{"formula": "trigonal Zn3SSeTe", "sg": "P3m1, trigonal", "case": "neutral Te antisite on the Se site (TeSe), 24-atom supercell, referenced to the pure elements", "xc": "DFT-PBEsol", "energy of formation [eV]": 0.67}
{"formula": "rhombohedral GST124", "sg": "R3m, rhombohedral", "case": "neutral Ge vacancy (VGe), 28-atom supercell, referenced to the pure elements", "xc": "rev-vdW-DF2", "energy of formation [eV]": 1.04}
{"formula": "cubic Nb6AlSb", "sg": "Pm-3, cubic", "case": "neutral Al vacancy (VAl), 32-atom supercell, referenced to the pure elements", "xc": "DFT-PBE", "energy of formation [eV]": 4.29}
{"formula": "rutile ZnF2", "sg": "P42/mnm", "case": "neutral F vacancy, 24-atom cell, F-rich", "xc": "r²SCAN+D3(BJ)", "remark": "doubtful: it includes the strain energy of another functional's geometry", "energy of formation [eV]": 5.98}
{"formula": "rhombohedral ordered Mg0.75Zn0.25O", "sg": "R-3m, rhombohedral", "case": "neutral Mg antisite on the Zn site (MgZn), 32-atom supercell, referenced to the pure elements", "xc": "DFT-PBE", "remark": "doubtful: it includes the strain energy of another functional's geometry", "energy of formation [eV]": -2.88}
{"formula": "LaYO3", "sg": "Cm", "case": "neutral O vacancy (site 1 of 3), under +4.5% of biaxial strain in the (10-10) plane, 30-atom cell, from the pure elements", "xc": "DFT-PBE", "energy of formation [eV]": 6.34}
{"formula": "rhombohedral InGaPAs", "sg": "R3m, rhombohedral", "case": "neutral Ga antisite on the In site (GaIn), 28-atom supercell, referenced to the pure elements", "xc": "DFT-PBE", "energy of formation [eV]": -0.29}
{"formula": "monoclinic ordered NiGe0.5Si0.5", "sg": "P2_1/m, monoclinic", "case": "neutral Ni vacancy (VNi) (site 1 of 2), 32-atom supercell, referenced to the pure elements", "xc": "DFT-PBE", "energy of formation [eV]": 1.61}
{"formula": "rhombohedral antimony", "case": "neutral O interstitial (O_i), 32-atom supercell, referenced to the pure elements", "xc": "PBE+D4", "remark": "doubtful: it includes the strain energy of another functional's geometry", "energy of formation [eV]": -0.80}
{"formula": "monoclinic ordered Si0.5Ge2.5N4", "sg": "Pm, monoclinic", "case": "neutral Ge vacancy (VGe) (site 3 of 5), 28-atom supercell, referenced to the pure elements", "xc": "DFT (LDA)", "remark": "doubtful: it includes the strain energy of another functional's geometry", "energy of formation [eV]": 9.77}
{"formula": "WP", "sg": "I41md", "case": "neutral P vacancy, 36-atom cell, W-rich", "xc": "optB88-vdW", "remark": "doubtful: it includes the strain energy of another functional's geometry", "energy of formation [eV]": 1.10}
{"formula": "tetragonal Sr2ZrRuO6", "sg": "I4/m, tetragonal", "case": "neutral O vacancy (VO) (4-fold site), 30-atom supercell, referenced to the pure elements", "xc": "DFT (r2SCAN)", "remark": "doubtful: it includes the strain energy of another functional's geometry", "energy of formation [eV]": 4.79}
{"formula": "orthorhombic calcium iodide", "sg": "Pnnm, orthorhombic", "case": "neutral native Ca interstitial (Ca_i), 24-atom supercell, Ca-rich conditions", "xc": "PET-OMat-S (machine-learned potential)", "energy of formation [eV]": 1.23}
{"formula": "rhombohedral ordered Cd0.6Zn0.4O", "sg": "R-3m, rhombohedral", "case": "neutral Cd vacancy (VCd) (site 1 of 2), 30-atom supercell, referenced to the pure elements", "xc": "vdW-DF-cx", "remark": "doubtful: it includes the strain energy of another functional's geometry", "energy of formation [eV]": 4.26}
{"formula": "rhombohedral TiTaSi2", "sg": "R-3m, rhombohedral", "case": "neutral Si vacancy (VSi), 28-atom supercell, referenced to the pure elements", "xc": "LAK", "remark": "doubtful: it includes the strain energy of another functional's geometry", "energy of formation [eV]": 1.15}
{"formula": "monoclinic Hf2WTiC4", "sg": "C2/m, monoclinic", "case": "neutral W vacancy (VW), 32-atom supercell, referenced to the pure elements", "xc": "DFT-PBE", "energy of formation [eV]": 5.56}
{"formula": "tetragonal HfZrGe2O8", "sg": "I-4, tetragonal", "case": "neutral Cu interstitial (Cu_i), 24-atom supercell, referenced to the pure elements", "xc": "BLYP", "remark": "doubtful: it includes the strain energy of another functional's geometry", "energy of formation [eV]": 5.99}
{"formula": "HfTa2C3", "sg": "P-3m1", "case": "neutral Ta vacancy, 24-atom cell, from the pure elements", "xc": "DFT-PBE", "energy of formation [eV]": 5.39}
{"formula": "rhombohedral ordered In0.5Al1.5O3", "sg": "R3, rhombohedral", "case": "neutral In vacancy (VIn), 40-atom supercell, referenced to the pure elements", "xc": "DFT-PBE", "energy of formation [eV]": 7.27}
{"formula": "monoclinic BaSrGa4Te8", "sg": "C2, monoclinic", "case": "neutral Te vacancy (VTe) (site 2 of 4), 28-atom supercell, referenced to the pure elements", "xc": "PET-OMat-S (machine-learned potential)", "energy of formation [eV]": 1.73}
{"formula": "zincblende gallium phosphide", "sg": "F-43m, cubic", "case": "neutral H interstitial (H_i), 32-atom supercell, Ga-rich conditions", "xc": "SevenNet-l3i5 (machine-learned potential)", "energy of formation [eV]": 0.69}
{"formula": "trigonal ordered In0.5Ga0.5P", "sg": "P3m1, trigonal", "case": "neutral P antisite on the In site (PIn), 36-atom supercell, referenced to the pure elements", "xc": "WC", "remark": "doubtful: it includes the strain energy of another functional's geometry", "energy of formation [eV]": 1.78}
{"formula": "tetragonal Hf2SnSiO8", "sg": "I-4m2, tetragonal", "case": "neutral Sn antisite on the Hf site (SnHf) (8-fold site), 24-atom supercell, referenced to the pure elements", "xc": "DFT-PBE", "remark": "doubtful", "energy of formation [eV]": 6.59}
{"formula": "monoclinic GaAlO3", "sg": "C2/m, monoclinic", "case": "neutral Al antisite on the Ga site (AlGa), 30-atom supercell, referenced to the pure elements", "xc": "PBE+D3", "remark": "doubtful: it includes the strain energy of another functional's geometry", "energy of formation [eV]": -3.05}